DFT results

Compound; System; Method; Remark; A_iso(²⁹Si) [MHz]; Anisotropic ²⁹Si hyperfine constant b (A∥ = a + 2b) [MHz]
silicon (Si); Al–Au defect pair (Al_Si–Au_Si), charge 0, spin 1, about C3v symmetry, nucleus: Si with 4 Si at 2.35 to 2.36 Å, 7.73 Å from the atom with the most spin, mean of 6 alike; DD-PBE0 on HSE06 geometries; "the ground state is unsure; the isotropic part lacks core polarization"; -2.54; -0.98